Simulation summary

CsLiSnBr5Cl (P1) by PBEsol => total (electronic + ionic) dielectric constant 6.7
Cs₅H₃F₂ (C2/m, No. 12), biaxially strained by -1.2% in the (001) plane by PBEsol => total (electronic + ionic) dielectric constant 9.6
Na2CN2 (C2/m) by PBEsol => total (electronic + ionic) dielectric constant 6.6
NaAlSnTeSe₃ (P1, No. 1) by PBEsol => total (electronic + ionic) dielectric constant 9.6
HfZr₂SiC₄ (P3m1, No. 156), biaxially strained by -1.5% in the (112̄0) plane by r2SCAN (remark: doubtful) => total (electronic + ionic) dielectric constant 19.0
ordered MgS₀.₂₅Se₀.₅Te₀.₂₅ (P4̄m2, No. 115), ε_[110] = +0.8%, uniaxial by r2SCAN => total (electronic + ionic) dielectric constant 6.9
BaAu₂O₄ (I4₁/a, No. 88) by r2SCAN+D3(BJ)-ATM => total (electronic + ionic) dielectric constant 10.0
ordered MgS₀.₈Se₀.₂ (C2/m, No. 12) by PBEsol => total (electronic + ionic) dielectric constant 15.6